SrCa3Se4 (space group P63mc); r2SCAN+rVV10; net magnetic moment μ: 0.00 μ_B/atom
angelellite (As$_{2}$Fe$_{4}$O$_{11}$); DFT (r2SCAN); net magnetic moment μ: 0.00 μ_B/atom
AuGa2Te5 (space group I4/m); DFT (r2SCAN); net magnetic moment μ: 0.00 μ_B/atom
Nd$_{2}$Pt$_{2}$Th (space group Pnnm, No. 58); DFT (r2SCAN) (remark: 4f moments left out); net magnetic moment μ: 0.10 μ_B/atom
S$_{19}$W$_{10}$ (space group Pmc2$_{1}$, No. 26); r2SCAN+rVV10; net magnetic moment μ: 0.00 μ_B/atom
CsMgSScSe$_{2}$ (space group Cmc2$_{1}$, No. 36); r2SCAN+rVV10; net magnetic moment μ: 0.00 μ_B/atom
O$_{2}$Po (space group Fm$\bar{3}$m, No. 225); DFT (r2SCAN); net magnetic moment μ: 0.00 μ_B/atom
Cr23RuO72 (space group Pm); r2SCAN+rVV10 (remark: the magnetic order is undecided); net magnetic moment μ: 0.02 μ_B/atom
ScAu2Zn (space group Fm-3m); DFT (r2SCAN); net magnetic moment μ: 0.00 μ_B/atom
ordered Ta$_{1.5}$Nb$_{0.5}$Ni (space group Fmm2, No. 42); DFT (r2SCAN); net magnetic moment μ: 0.00 μ_B/atom
Bi$_{8}$Co$_{7}$Zr$_{8}$ (space group F$\bar{4}$3m, No. 216); BEEF-vdW; net magnetic moment μ: 0.00 μ_B/atom
CoNi$_{2}$PtSi$_{8}$ (space group P4/mmm, No. 123); DFT (r2SCAN); net magnetic moment μ: 0.00 μ_B/atom